DFT results

compound & symmetry & system & functional & remark & result \\
\hline
alpha-silicon nitride & - & O$_\text{N}$ (site 2 of 4), substitution level 1/16 & mBJ & - & M$_{tot}$ per cell 0.944 Bohr magnetons; highest spin moment of any atom 0.082 Bohr magnetons \\
GeSi3 & P3m1 & neutral Si vacancy (site 6 of 12), 48-atom cell & GGA-PBEsol & doubtful & M$_{tot}$ per cell 0.369 Bohr magnetons; highest spin moment of any atom 0.025 Bohr magnetons \\
ZrSiC$_{2}$ & P6$_{3}$mc & Sc$_\text{Zr}$, dopant: Sc, 25% & PBEsol0 & doubtful: the moment doesn't fit the electron count, so bands are partly filled on this k-mesh & M$_{tot}$ per cell 0.520 Bohr magnetons; highest spin moment of any atom 0.317 Bohr magnetons \\
sodium tin phosphide (NaSnP) & P6$_{3}$mc & P$_\text{Sn}^{0}$, 24 atoms per supercell & GGA-PBEsol & doubtful & M$_{tot}$ per cell 0.200 Bohr magnetons; highest spin moment of any atom 0.037 Bohr magnetons \\
ordered AlAs$_{0.5}$P$_{0.5}$ & P$\bar{4}$m2 & Al$_\text{As}^{0}$, 32 atoms per supercell & GGA-PBEsol & doubtful: the moment doesn't fit the electron count, so bands are partly filled on this k-mesh & M$_{tot}$ per cell 1.704 Bohr magnetons; highest spin moment of any atom 0.216 Bohr magnetons \\
germanium nitride (Ge$_{3}$N$_{4}$) & P31c & S$_\text{N}$ (site 3 of 4), substitution level 1/16 & r²SCAN & - & M$_{tot}$ per cell 1 Bohr magnetons; highest spin moment of any atom 0.136 Bohr magnetons \\
ordered In$_{0.375}$Al$_{0.625}$N & Pm & Va$_\text{N}^{0}$ (site 6 of 8), 32 atoms per supercell & r²SCAN & doubtful: the moment doesn't fit the electron count, so bands are partly filled on this k-mesh & M$_{tot}$ per cell 0.501 Bohr magnetons; highest spin moment of any atom 0.018 Bohr magnetons \\
Li4PbSe2I2 & P4/mmm & S substituting for I (8-fold site), 25% S & RPBE & - & M$_{tot}$ per cell 1 Bohr magnetons; highest spin moment of any atom 0.119 Bohr magnetons \\
copper chromium disulfide (CuCrS$_{2}$) & R3m & Sn$_\text{Cr}$, substitution level 1/7 & r²SCAN & - & M$_{tot}$ per cell 17 Bohr magnetons; highest spin moment of any atom 2.735 Bohr magnetons \\
Sb4S3SeTe2 & - & Sn substituting for Sb (site 3 of 4) in a sheet, 1 in 16 & GGA-PBE & doubtful & M$_{tot}$ per cell 0.906 Bohr magnetons \\
ordered GaTe$_{0.5}$Se$_{0.25}$S$_{0.25}$ & P3m1 & Hg$_\text{Ga}$ (site 3 of 4), dopant: Hg, 6.25% & HSE06 & doubtful & M$_{tot}$ per cell 0.500 Bohr magnetons; highest spin moment of any atom 0.054 Bohr magnetons \\
K4ZnAsP & R3m & Al substituting for Zn, 1 in 4 & GGA-PBEsol & doubtful: the moment doesn't fit the electron count, so bands are partly filled on this k-mesh & M$_{tot}$ per cell 0.750 Bohr magnetons; highest spin moment of any atom 0.030 Bohr magnetons \\
ordered Ge$_{0.5}$Si$_{0.5}$O$_{2}$ & Cmmm & N$_\text{O}$ (next to 1 Ge and 2 Si), doped with 25% nitrogen and biaxially strained by +2% in the (001) plane (tetragonal {001}) & PBE+SOC & - & M$_{tot}$ per cell 1 Bohr magnetons; highest spin moment of any atom 0.600 Bohr magnetons \\
ordered Ge$_{1.5}$Si$_{1.5}$N$_{4}$ & P$\bar{6}$ & C$_\text{N}$ (next to 2 Ge and 1 Si), substitution level 1/16 & GGA-PBE & - & M$_{tot}$ per cell 1 Bohr magnetons; highest spin moment of any atom 0.236 Bohr magnetons \\
C40 molybdenum disilicide & - & vanadium atom occupying a Mo lattice site, dopant: V, 16.7% & TPSS & doubtful & M$_{tot}$ per cell 0.363 Bohr magnetons; highest spin moment of any atom 0.182 Bohr magnetons \\
TiSiC2 & R3m & neutral Ti vacancy, 28-atom cell & GGA-PBE & - & M$_{tot}$ per cell 2 Bohr magnetons; highest spin moment of any atom 0.227 Bohr magnetons \\